* InGaZnO$_{4}$ quenched into the amorphous state at 3 K ps⁻¹, In atom (bonded to 6 O; 3.43 Å from the defect) at an O vacancy (charge +2; the missing O was bonded to 1 In, 1 Ga and 2 Zn; nearest metals Zn at 2.1 Å, Zn at 2.2 Å, Ga at 2.2 Å, In at 2.3 Å and Ga at 2.9 Å): DFT (r2SCAN) (remark: such values missed their lab check, which had only other elements; a learned potential made the glass) QCC C_Q for In-115 -152 MHz, η (EFG) 0.27